Computed values

HSE gives a Be_{C}-Mg_{C} pair in diamond (C) (charge +1, spin 1/2, about Cs symmetry, nucleus: C with 4 C at 1.54 to 1.55 Å, 2.39 Å from the atom with the most spin, mean of 2 alike) an isotropic ¹³C hyperfine coupling constant of 21.2 MHz, an anisotropic ¹³C HFC A_aniso (A∥ = A_iso + 2A_aniso) of 4.85 MHz, a Voronoi spin population of the atom of 0.034 electrons, a spin-up minus spin-down s occupation in the atom's PAW sphere of 0.004 electrons and an integrated p spin density inside the atomic PAW sphere of 0.024 electrons.
HSE06 + one-dimensional multiphonon theory predicts that Re on Ti's site in tetragonal SrTiO3 (I4/mcm) (net spin 1 μB at charge +2 and 2 μB at charge +1) (remark: the carrier changes its orbital on the way; depends on the cell's size; may include a distortion of the host itself; from an extrapolated curve; such values missed their lab check badly, and real capture can be far faster) has an electron capture cross-section σn at 300 K via direct multiphonon emission, defect charge q = +2 before capture of 1.3e-14 cm², an electron capture cross-section σn at 150 K via direct multiphonon emission, defect charge q = +2 before capture of 2.3e-14 cm², an electron capture cross-section σn at 450 K via direct multiphonon emission, defect charge q = +2 before capture of 9.5e-15 cm², an electron capture coefficient Cn at 300 K by direct multiphonon capture, initial charge state +2 of 1.5e-07 cm³/s, an Eσ for electron capture near 300 K, initial charge state q = +2 of -0.02 eV and a σp(T = 300 K) for direct multiphonon capture of a hole at a defect of charge +1 of 1.6e-20 cm².
r2SCAN on HSE06 geometries predicts that a F_{O}-N_{O} pair in rutile GeO₂ (charge +1, spin 1/2, about C2v symmetry, nucleus: N with 3 Ge at 1.89 to 1.97 Å, part of the defect and with the most spin) (remark: in a test radical the isotropic part was over 25% off the all-electron value) has an a_iso(¹⁴N) of 62.3 MHz and a nitrogen-14 anisotropic hyperfine parameter (A∥ − a)/2 of 42.2 MHz.
RPBE + defect scattering theory gives a Cᵢ-V_{Sc} pair in intermetallic Al₂Sc (Fd-3m) (remark: not checked against measurements; a host atom left its site as it relaxed; only metastable, as the same atoms are lower as a pair) a specific residual resistivity (dilute limit) of 57.2 μΩ cm per at.%.